First-principles data

Task: estimate the r2SCAN-D4//ωB97X-D3(BJ) result for gaseous Co(O2CH)2⁺ (triplet, cation of: bis(formato)cobalt).
Answer: electronic energy of the quintet relative to the triplet 0.58 eV

Task: estimate the harmonic transition-state theory on rev-vdW-DF2 result for MoO<sub>2</sub>Br<sub>2</sub>* → MoOBr<sub>2</sub>* + O* on Mo(110) precovered with 7.1 NH/nm² (1.12 nm² cell) (remark: this method missed its lab check on clean surfaces' barriers; the layer has a lower arrangement that the search missed; the layer rearranges into a higher form than its reference, and a lower one may exist; the search may have missed a lower arrangement of the layer; may be too fast, as any rise to the separated fragments isn't counted).
Answer: log10 of the reactive sticking coefficient at 300 °C, neglecting site blocking by the layer 0.0

Task: estimate the RPBE + dilute-defect thermodynamics result for tetragonal Zr<sub>2</sub>Si in #140 (0.2 at.% excess Zr) (remark: the same calculation in r2SCAN missed its lab check on diffusion in compounds; a lower path may exist).
Answer: Arrhenius activation energy of D<sub>c</sub> for the Si antisite-vacancy pair at 300 °C, including defect formation and migration 10.76 eV

Q: What does PBE0-D3(BJ) give for the gas-phase reaction [ZnH(NH2)]2 → 2 ZnH(NH2) (remark: not checked against measurements)?
A: The ΔH<sub>diss</sub>(298 K) is 134.1 kJ/mol and the entropy of reaction at 298 K and 1 bar is 171 J/(mol K).

Q: What does LC-ωPBE-D3(BJ)/SMD//B3LYP-D4 give for the aqueous cleavage of the Sn-O bond of Sn(OH)3-OGa(OH)2(H2O) (a cluster model of an oxide of In, Ga, Zn or Sn, such as IGZO or ITO) by water (3 further explicit waters, in pure water, hydrolysis) (remark: this method missed its lab check; the metal has fewer neighbors than in many solids, so may react far more easily than its film; the metal may hold too few waters; ωB97M-V's barriers on metals are below measured ones; forms with a further bridge, which can be much lower, were left out)?
A: The maximum Gibbs energy rise from the reactants or any minimum to a later transition state at 25 °C is 42.9 kJ/mol and the common logarithm of the transition-state theory (TST) rate per bond per second in pure water at 25 °C is 5.3.

Task: estimate the rev-vdW-DF2//r2SCAN+rVV10 result for SiH3(NEt2) adsorbed on amorphous SiO2 with 4.1 OH per nm² (coverage 0.69 per nm², intact) (remark: the same calculation in r2SCAN+rVV10 missed its lab check; one small patch, and a learned potential made the glass; the surface is metastable, as it has a lower form).
Answer: adsorption energy (negative if bound) -0.90 eV

Task: estimate the r2SCAN with semicore states result for an O atom (bonded to 4 Ga at 2.00 to 2.05 Å) in Ga<sub>2</sub>O<sub>3</sub> with an amorphous structure (defect-free, quenched sample 4) (remark: such values missed their lab check; a learned potential made the glass).
Answer: ¹⁷O quadrupolar coupling constant C_Q -1.13 MHz

Task: estimate the ωB97M-V/C-PCM//B3LYP-D4 result for water attack facilitated by NH<sub>3</sub>(aq) on the SiN_x model cluster Si(NH<sub>2</sub>)<sub>3</sub>-NHSiH<sub>3</sub> with rupture of the Si–N bond (3 further explicit waters, etchant at 1 mol/L, associative path) (remark: this method missed its lab check; in ωB97M-V/SMD it lies below a neighboring minimum, so is no barrier from that side).
Answer: Gibbs free energy of the first transition state (Si-O bond formation and H transfer) relative to the separated reactants at 25 °C 76.9 kJ/mol

Q: What does r2SCAN+rVV10 give for the reaction O-H* + MoCl5 → O-MoCl4* + HCl at a full inhibitor layer of acetic acid (bound by AcOH + OH* → C2H3O2* + H2O; 5.6 per nm²), less one molecule per cell, on Cu native-oxide surrogate, Cu<sub>2</sub>O(100) with 5.6 bridging OH per square nanometer (1.43 nm² cell) (remark: not checked against measurements; an unconfirmed saddle)?
A: The TS energy relative to separated reactants is -0.69 eV, the activation energy E<sub>a</sub> referenced to the adsorbed state is 1.19 eV and the shift of the transition-state energy by the inhibitor, inhibited less uninhibited surface, each at its best site is 1.55 eV.

Task: estimate the LAK on r2SCAN geometries result for a Ga atom (bonded to 4 O at 1.80 to 1.89 Å) (the higher in coupling of 2 such) in melt-quenched amorphous InGaZnO<sub>4</sub> (quench rate 270 K/ps) (defect-free, quenched sample 2) (remark: such values missed their lab check; a learned potential made the glass).
Answer: gallium-71 quadrupolar coupling C_Q 19.1 MHz

Q: What does HSE06 on r2SCAN+rVV10 geometries give for perovskite SrTiO3 with 1 La for Sr and 1 Al for Ti in 4 formula units (lowest arrangement found, (001) film at -3% biaxial strain, space group P2) (remark: not checked against measurements; for one orientation of the dopants)?
A: The calculated bandgap energy is 3.6 eV.

Task: estimate the LAK on r2SCAN geometries result for a Ga atom (bonded to 4 O; 2.33 Å from the defect) at interstitial H (charge +1; as a hydroxyl; nearest metals Ga at 2.3 Å, Ga at 2.3 Å, Zn at 2.7 Å, In at 2.8 Å and Zn at 3.0 Å) in amorphous InGaZnO_x (In/Ga/Zn molar ratio 2/1/2) (remark: such values missed their lab check; a learned potential made the glass).
Answer: gallium-71 quadrupolar coupling C_Q -13.0 MHz

Task: estimate the r2SCAN+rVV10 result for gadolinium-doped wurtzite Al<sub>0.83</sub>Sc<sub>0.17</sub>N (8.33% of cation sites) (stress-free, one quasi-random Al36Sc8Gd4N48 cell, single domain).
Answer: clamped-ion contribution to the piezoelectric constant e33 -0.52 C m⁻², piezoelectric tensor component e33, internal-displacement contribution 2.60 C m⁻² and clamped-ion C33 386 GPa

Task: estimate the HSE06 on r2SCAN+rVV10 geometries result for tetragonal (P42/nmc) Hf0.5Zr0.5O2 with Al on 12.5% of the cation sites, Ce on 6.25% of the cation sites and compensating vacancies on 3.12% of the O sites (stress-free, one quasi-random Hf13Zr13Al4Ce2O62 cell) (remark: not checked against measurements; the tetragonal cell is distorted, and is tetragonal only on average).
Answer: calculated bandgap energy (counting any defect levels) 3.9 eV

Q: What does PBEsol on rescaled r2SCAN geometries give for an additional F atom in a-TiN (in one cell, at the highest saddle of the easiest endless path, with nearby atoms Ti 1.94, Ti 2.05, N 2.16, Ti 2.25 Å away, without zero-point energy) (remark: not checked against measurements; a cell of the glass isn't fully settled; a most stable site has a host atom moved to another place, and a lower one may have been missed; for H in metallic glasses such barriers are mostly above the measured ones; a learned potential made the glass)?
A: The diffusivity activation energy (E<sub>a</sub>) is 3.45 eV.

Task: estimate the B2GP-PLYP-D3(BJ)//ωB97X-D3(BJ) result for gaseous PH2(CF3) (name: (trifluoromethyl)phosphine).
Answer: VIE 11.03 eV

Task: estimate the LC-ωPBE-D3(BJ)/SMD//B3LYP-D4 with no outer waters result for the aqueous equilibrium [In(H2O)6]³⁺ + CH5N ⇌ [In(CH5N)(H2O)5]³⁺ + H2O (ligand, in any protonation state: methylamine) (remark: the same calculation in ωB97M-V/SMD missed its lab check; the method's mean absolute error on like measurements is 8.8 log units).
Answer: log10 K<sub>assoc</sub> at T = 25 °C 7.5

Task: estimate the RPBE//r2SCAN+rVV10 result for the reaction N-H* + SiMe3(NMe2) → N-SiMe3* + HNMe2 (first ligand exchange) on GaN(10-10) with NH<sub>2</sub> on every surface Ga and H on every surface N, one per atom (0.99 nm² cell) (remark: r2SCAN+rVV10 missed its lab check on barriers).
Answer: E<sub>a</sub> (relative to the adsorbed state) 2.15 eV, transition state energy with respect to the isolated reactants 2.53 eV, backward barrier from the adsorbed products 1.92 eV and max(E<sub>j</sub> − E<sub>i</sub>) over all states i and later states j of the reaction path, including the desorbed state 2.53 eV

Task: estimate the HSE06 result for ScRh6P4 in P-6 (r2SCAN structure).
Answer: G/A (ballistic) across (0001) 0.328 ×10¹⁵ S/m², G/A (ballistic) across (10-10) 0.126 ×10¹⁵ S/m², G/A (ballistic) across (11-20) 0.131 ×10¹⁵ S/m² and G/A (ballistic) across (10-11) 0.285 ×10¹⁵ S/m²

Task: estimate the RPBE on rescaled r2SCAN geometries result for B trapped at a vacancy of Al in Ni3Al in Pm-3m (B next to 8 Ni, including the vacancy's formation, B taken from B2H6 with release of H2, removed Al referred to the pure element) (remark: not checked against measurements; run without spin, though r2SCAN would give the crystal moments).
Answer: solution energy E<sub>sol</sub> excluding zero-point energy 2.55 eV and energy of dissolution (r2SCAN ZPVE included) 2.17 eV

Task: estimate the PBEsol result for a pseudomorphic Co film on Re(0001) (remark: the same calculation in r2SCAN+rVV10 missed its lab check on wetting).
Answer: incremental formation energy per atom of layer 1 vs. unstrained bulk metal (negative values indicate wetting) 0.10 eV, formation energy per atom of monolayer 2 relative to the unstrained bulk metal 0.33 eV, formation energy per atom of monolayer 3 relative to the unstrained bulk metal 0.34 eV, first-monolayer wetting energy per unit area relative to the bulk metal (negative = wetting) 0.24 J/m2, monolayer binding energy per adatom, relative to atoms in vacuum, for the first ML (> 0 if bound) 5.72 eV and E<sub>buried</sub> − E<sub>overlayer</sub> per film atom, for the first monolayer under the top substrate layer 0.46 eV

Task: estimate the ωB97M-V//ωB97X-D3(BJ) result for the process SbHF(g) + e⁻ → SbH(g) + F⁺(g) + 2e⁻ (remark: not checked against measurements).
Answer: reaction threshold energy from thermochemistry at 0 K 21.64 eV

Task: estimate the PBEsol on rescaled r2SCAN geometries result for a free-standing 0.21 nm thick (100) film of cubic TiN in #225 (1 atomic layer) (remark: this method missed its lab check on elements' work functions).
Answer: WF 3.78 eV

Q: What does ωB97M-V/C-PCM//B3LYP-D4 give for Si–N bond cleavage in the silicon nitride cluster model Si(NH<sub>2</sub>)<sub>2</sub>(OH)-NHSiH<sub>3</sub> by F⁻ with NH<sub>4</sub>⁺ in aqueous solution (3 further explicit waters, etchant at 1 mol/L, its parts already together, associative path) (remark: this method missed its lab check; probably overstates the barrier, as another protonated group would leave first; ωB97M-V's Si-N barriers are far below those from measured etch rates)?
A: The maximum Gibbs energy rise from the reactants or any minimum to a later transition state at 25 °C is 61.2 kJ/mol and the log₁₀(k<sub>TST</sub>/s⁻¹) per bond (25 °C, [preassociated etchant] = 1 M) is 2.1.

Task: estimate the optB88-vdW on rev-vdW-DF2 geometries result for an ordered monolayer of the phosphonic acid C10H6F17O3P (R-PO(OH)2 → RPO3* + H2, R = 1H,1H,2H,2H-perfluorodecyl) on unmodified copper (100) (remark: not checked against measurements; a small difference, which magnifies errors).
Answer: incremental reaction energy per added molecule (2.25 → 2.63 nm⁻², negative if exothermic) -3.2 eV and incremental reaction energy per added molecule (2.63 → 3.16 nm⁻², negative if exothermic) -2.7 eV

Task: estimate the r2SCAN result for lanthanum-doped AlN, hexagonal BN-like polymorph with planarity enforced, 16.7% cation-site doping (clamped to the wurtzite phase's (0001) plane at +2% biaxial strain, one quasi-random Al40La8N48 cell) (remark: not checked against measurements).
Answer: a-axis length 3.316 angstrom and unit-cell parameter c 4.899 angstrom

Q: What does r2SCAN give for the O vacancy adjacent to a F-for-O substitution (VO–FO) in theta-Al<sub>2</sub>O<sub>3</sub> in #12 (in its lowest form at each charge) (remark: not checked against measurements)?
A: The transition level ε(+1/0) measured from the VBM is 4.89 eV, the pressure dependence of the (+1/0) level above E<sub>V</sub>, d(E<sub>T</sub> − E<sub>V</sub>)/dP is 12 meV/GPa and the shift per unit pressure of the (+1/0) trap depth measured from the conduction band edge, E<sub>C</sub> − E<sub>T</sub> is 33 meV/GPa.

Task: estimate the HSE06 result for an O vacancy in amorphous In-Ga-Zn oxide (In:Ga:Zn = 1:1:2) (162-atom sample no. 1, Fermi level at the conduction band minimum, against ½O2) (remark: a learned potential made the glass; not checked against measurements; corrected for the glass's own relaxation).
Answer: E<sub>f</sub> + E<sub>m</sub> (lowest formation energy, long-range migration barrier), q = +2 3.67 eV

Q: What does non-spin-polarized r2SCAN+rVV10//rev-vdW-DF2 in VASP give for the reaction CH2OH* → CH2* + OH* on PtSi(011) (remark: the same calculation in rev-vdW-DF2 missed its lab check; these minima needn't be the lowest)?
A: The forward energy barrier measured from the nearest reactant-side minimum along the reaction path is 0.615 eV and the barrier of the reverse reaction from the nearest minimum on the product side of the transition state is 1.538 eV.

Task: estimate the rev-vdW-DF2 result for atomic O on the Si-terminated MnP-type RhSi(011) surface (axes b < a < c, 1.3 O atoms/nm², most stable site).
Answer: Δz of O from the topmost clean-surface atoms (positive outward) 1.22 angstrom, nearest O–Si separation 1.61 angstrom and net charge on oxygen (Bader partitioning) -1.25 e

Task: estimate the dielectric-dependent range-separated hybrid r2SCAN result for an adatom of Pd on free-standing monolayer 2H-WSe2.
Answer: thermodynamically stable charge state with the Fermi level at mid-gap 0.00 e and only stable charge state 0.00 e

Q: What does rev-vdW-DF2 give for an ordered monolayer of the thiol C7H8S (R-SH → RS* + H*, R = benzyl, H* on a surface anion) on bare monoclinic HfO2(-111) (2.29 molecules per nm², 1 per cell) (remark: this kind of calculation missed its lab check; such changes were mostly too negative)?
A: The work function shift relative to the uncoated surface, from the vacuum potential step in the absence of band bending is -0.59 eV.